{"compound": "gaseous ZrH2F2⁺", "system": "doublet, rearranged, cation of: difluorodihydridozirconium", "method": "ωB97X-D3(BJ)", "shortest Zr-H distance [Å]": 2.157, "shortest Zr-F distance [Å]": 1.864}